DFT results

The band of the bend of OH bonded to Si (mixed with the Si-O stretch of OH bonded to Si; motion of the slab's own bonds; the lower in wavenumber of 2 such; one mode per cell) at the reacting site before the step O-SiMe3* + AlCl3 → O-AlCl2* + SiMe3Cl (earlier: SiMe3(NMe2) binds at O-H and loses NMe2 as HNMe2) on low-cristobalite SiO2(101) (single-silanol coverage: 4.9 nm⁻²) (lateral cell size 1.6 nm²) was studied in PBEsol (remark: not checked against measurements), where its IR intensity per cell with the field normal to the surface equals 5.0 km/mol.